First-principles data

* melt-quenched amorphous InGaZnO₄ (quench rate 270 K/ps), Zn atom (neighbours O at 1.94, 2.01 and 2.13 Å; H at 1.66 Å; nearest metal In at 3.02 Å; 1.48 Å from the defect) at an O vacancy holding one H (charge -1; as H on metal; the missing O was bonded to 1 In, 1 Ga and 1 Zn; nearest metals Zn at 1.5 Å, Ga at 2.0 Å, In at 2.8 Å, In at 3.2 Å and Ga at 3.3 Å): HSE06 on r2SCAN geometries (remark: such values missed their lab check; a learned potential made the glass; it may ionize in a larger cell; metals trap two of the electrons, and in HSE06 such forms are almost never as stable as charge +1) quadrupole coupling C_Q of ⁶⁷Zn 24.7 MHz, field-gradient asymmetry η 0.47